Computed values

Formula  Space group  System  Theory  Work function [eV]
HfCu2  P6/mmm  (10-11) surface, 6.7 Å film  optB86b-vdW  4.19